| Crystal | Space group | Method | Shear modulus [GPa] | Young's modulus [GPa] | measured |
|---|---|---|---|---|---|
| Ir-Sn compound Ir2Sn3 | P-3m1, trigonal | DFT (r2SCAN) | 40 | 110 | - |
| 4H-GaN | P63mc | DFT (r2SCAN) | 114 | 286 | GaN (hexagonal, P63mc): shear modulus 121 GPa (Voigt average of measured single-crystal stiffnesses), Young's modulus 305 GPa (Voigt average of measured single-crystal stiffnesses) |